Calculations on columbite-(Mn) (MnNb2O6) with DFT (r2SCAN) yield a formation energy of -2.8 eV/atom.
Calculations on VSiO3 [C2/c] with DFT (r2SCAN) yield a magnetic moment of 0.0 μB/atom.
Calculations on the (001) facet of AcHg2O (actinium mercury oxide) [P4/nmm] with DFT (r2SCAN) yield a surface energy of 0.4 J/m2.
With DFT (r2SCAN), we obtain for CsLaSe2 (cesium lanthanum selenide) [R-3m] a formation energy of -2.1 eV/atom.